Computed values

At the AM05 level, intermetallic YZnIn [P-62m] shows an average DOS within approximately ±0.2 eV of the Fermi level of 0.170 states/eV per atom.